Task: estimate the transition-state theory on rev-vdW-DF2//r2SCAN+rVV10 result for the reaction O-H* + Ru(tmm)(CO)3 → O-Ru(CO)3(tmm·H)* (Ru(tmm)(CO)3 = tricarbonyl(trimethylenemethane)ruthenium) at a full inhibitor layer of aniline (bound by aniline → C6H6N* + H*; 1.4 per nm²) on dried amorphous SiO2, with strained, exposed Si and 1.4 free OH per nm² (1.45 nm² cell, gas at 10 Pa) (remark: not checked against measurements; a higher saddle may lie on the way; an unconfirmed saddle; one patch of a glass that a learned potential made; the product can fall back, so it assumes a further step that takes 1 s; the slab has a lower form; with estimated vibrations).
Answer: log10 of the site-normalized net reaction rate in s⁻¹ at 150 °C, with competing channels neglected -9.7, log10 of the site-normalized net reaction rate in s⁻¹ at 250 °C, with competing channels neglected -10.4 and log10 of the site-normalized net reaction rate in s⁻¹ at 350 °C, with competing channels neglected -11.0